First-principles data

According to PBEsol ΔSCF on r2SCAN+rVV10 geometries, a Ta atom (bonded to 5 Cl, and to O of the surface) of intact adsorbed TaCl5 on bare, unpassivated amorphous InGaZnO4 (adsorbate coverage of 0.86 per nm²) (remark: not checked against measurements; one small patch, and a learned potential made the glass; partly dissociated, with a bond stretched by over 18%; a bond of the surface opens; less sure, as electrons probably drifted into a level that the hole pulls down; less sure for a transition metal in a compound) has a ΔE_B(Ta 4f7/2) relative to Ta bound to 5 Cl in TaCl5(g) of -1.14 eV. According to RPBE ΔSCF on r2SCAN+rVV10 geometries, a surface Ta atom (bonded to 5 N, and to Cl of the adsorbate; 0.5 Å below the adsorbate-free surface's top heavy atom) beside reacted SiMe3Cl (split into C3H9Si (on Ta) and Cl (on Ta)) on bare cubic TaN(100), distorted (coverage 0.65 per nm²) (remark: its lab check passed, but had no case like this; the thin slab distorts; the surface is metastable, as it has a lower form; the slab is probably too thin, so it may be 0.4 eV off; other products may be lower) has a ΔBE(Ta 4f7/2) vs. the substrate peak of -0.02 eV.